Within PBEsol, Hf2Zr4MnSn2 [Amm2] is found to have a lowest zone-center optical phonon frequency (negative if imaginary) of 53.58 1/cm.
Within SevenNet-l3i5+D3(BJ) (machine-learned potential), C16H15 [P-1] (at 0.5 GPa) is found to have a lowest zone-center optical phonon frequency (negative if imaginary) of 37.94 1/cm.
Fe3In intermetallic [Fm-3m, no. 225] was studied in SevenNet-l3i5 (machine-learned potential), where its lowest zone-center optical phonon frequency (negative if imaginary) equals 125.2 1/cm.
Within HISS, HgAt2 [I-42d, no. 122] is found to have a lowest zone-center optical phonon frequency (negative if imaginary) of 19.64 1/cm.